* BaMg3(CO3)4 (space group R32, no. 155): DFT (r2SCAN) electron mass (in the ab plane) 2.1 m_e, electron mass (along c) 4.2 m_e